Computed values

## the third transition state in the aqueous cleavage of the Si-N bond of Si(NHSiH3)(NH2)2-NH2 (a cluster model of silicon nitride) by H3PO4, 3 further explicit waters, etchant at 1 mol/L, associative path; at this point: H transfer
B3LYP-D4/C-PCM results
length of the Si–N bond to the leaving group: 1.799 angstrom
unsigned wavenumber of the imaginary mode: 933 cm-1

## first transition structure in the reaction where the H2PO4⁻ anion cleaves the Si–N bond of Si(OH)2F–NHSiH3 (a molecular model of silicon nitride) in water, 3 further explicit waters, etchant at 1 mol/L, associative path; at this point: Si-O forms
B3LYP-D4/C-PCM results
length of the Si–N bond to the leaving group: 1.709 angstrom
unsigned wavenumber of the imaginary mode: 134 cm-1
forming Si–O bond distance: 2.312 angstrom
angle θ between the incipient bond and the bond to the leaving group (LG): 80 deg

## second transition state in the aqueous cleavage of the Si-N bond of Si(NHSiH3)2F-NHSiH3 (a cluster model of silicon nitride) by acetic acid, 3 further explicit waters, etchant at 1 mol/L, associative path; at this point: Si-N breaks
B3LYP-D4/C-PCM results
length of the Si–N bond to the leaving group: 2.618 angstrom
unsigned wavenumber of the imaginary mode: 103 cm-1

## TS1 for aqueous OH⁻/N(CH3)4⁺ cleavage of the Si-N bond in the silicon nitride cluster Si(NHSiH3)(OH)2-NHSiH3, 3 further explicit waters, etchant at 1 mol/L, its parts already together, associative path; at this point: Si-O forms
B3LYP-D4/C-PCM results
length of the Si–N bond to the leaving group: 1.717 angstrom
unsigned wavenumber of the imaginary mode: 126 cm-1
forming Si–O bond distance: 2.571 angstrom
angle θ between the incipient bond and the bond to the leaving group (LG): 80 deg

## first transition state in the aqueous cleavage of the Si-N bond of SiF2-NH in the ring SiF2NH(SiH2NH)2 (a cluster model of silicon nitride) by water (helped by H3PO4), 3 further explicit waters, etchant at 1 mol/L, associative path; at this point: Si-O forms
B3LYP-D4/C-PCM results
remark: the vibrations don't confirm a saddle
length of the Si–N bond to the leaving group: 1.719 angstrom
unsigned wavenumber of the imaginary mode: 28 cm-1
forming Si–O bond distance: 2.449 angstrom
angle θ between the incipient bond and the bond to the leaving group (LG): 76 deg

## intermediate 2 for H3PO4/H3O⁺ cleavage of the Si–N bond of Si(NH2)2(OH)–N(SiH3)2, a cluster model of silicon nitride, in water, 3 further explicit waters, etchant at 1 mol/L, its parts already together, associative path; at this point: adduct
B3LYP-D4/C-PCM results
length of the Si–N bond to the leaving group: 1.739 angstrom

## intermediate of the gas-phase ligand exchange Ti(N(CH3)2)2Cl2 + SiH2Cl2 → Ti(N(CH3)2)Cl3 + SiH2ClN(CH3)2, singlet, with both the old and the new bonds
ωB97X-D3(BJ) results
distance between the Si and N atoms that become bonded in the reaction: 2.00 angstrom
bond order (Mayer) of the Si–N bond formed on going from reactants to products: 0.59

## second transition state in the aqueous cleavage of the Si-N bond of Si(OPO(OH)2)(OH)2-NHSiH3 (a cluster model of nitride in phosphoric acid) by H2PO4⁻, 3 further explicit waters, etchant at 1 mol/L, associative path; at this point: Si-N breaks
B3LYP-D4/C-PCM results
length of the Si–N bond to the leaving group: 2.638 angstrom
unsigned wavenumber of the imaginary mode: 108 cm-1